Computed values

Q: What does PBEsol ΔSCF on r2SCAN+rVV10 geometries give for a surface Ru atom (bonded to 9 Ru, and to N of the adsorbate; 0.1 Å above the adsorbate-free surface's top heavy atom) beside intact adsorbed trimethyl(pyrrolidino)silane on Ru(0001) (clean surface) (adsorbed at a surface density of 0.99 × 10¹⁴ per cm²) (remark: its lab check passed, but had no case like this)?
A: The binding energy E<sub>b</sub> of the ruthenium 3d5/2 level with respect to the Fermi energy after calibration to one experimental line is 279.78 eV and the ΔE<sub>B</sub>(Ru 3d5/2) relative to the substrate line is -0.21 eV.